Computed values

We ran r2SCAN on r2SCAN+rVV10 geometries on an M-phase (P21/c) ZrO$_{2}$ (001) film with 6 layers of metal ions and vacuum on both sides (27 Å² surface cell, 3 H$_{2}$O added to each of the top and bottom faces) (remark: not checked against measurements; some molecules are loosely bound and turn easily; sensitive to the arrangement of H) and found that its absolute electrostatic potential energy difference between the vacuum regions on either side of the slab is 0.96 eV. We ran r2SCAN on r2SCAN+rVV10 geometries on an M-phase (P21/c) HfO$_{2}$ (011) film with 8 layers of metal ions and vacuum on both sides (37 Å² surface cell, 4 H$_{2}$O added to each of the top and bottom faces) (remark: not checked against measurements; some molecules are loosely bound and turn easily; sensitive to the arrangement of H) and found that its absolute electrostatic potential energy difference between the vacuum regions on either side of the slab is 0.01 eV.